Calculated properties

| Compound | System | Theory | Remark | Result |
|---|---|---|---|---|
| amorphous SiO₂ with a surface OH density of 4.1 nm⁻² | N atom (in a molecule with no bond to the surface; bonded to 2 C and Ta; accepting an H bond from O) of intact adsorbed Ta(NMe2)5, coverage = 0.69/nm2 | PBEsol ΔSCF on r2SCAN+rVV10 geometries | not checked against measurements; one small patch, and a learned potential made the glass; the surface is metastable, as it has a lower form; at best metastable, as a reacted form is lower | core-level N 1s binding-energy shift (relative to N bonded to 2 C and Ta in gaseous Ta(NMe2)5, 1.45, 1.45 and 1.98 Å from its heavy neighbours) 0.34 eV |
| (0001) face of beta-Si₃N₄ bearing 6.0 NH₂ and 6.0 NH species per square nanometre | N atom (in Cl4H5HfN3Ta; bonded to 2 H and Hf; accepting an H bond from N) of the adsorbed product of the step Hf-N-H* + TaCl5 → Hf-N-TaCl4* + HCl (earlier: HfCl4 binds at N-H and loses Cl as HCl, then NH3 replaces the grafted group's Cl with NH2, releasing HCl (three times)), coverage = 0.67/nm2 | PBEsol ΔSCF on r2SCAN+rVV10 geometries | not checked against measurements; the product may have lower forms | N 1s binding energy shift relative to N bonded to 3 H in gas-phase NH₃ -4.47 eV |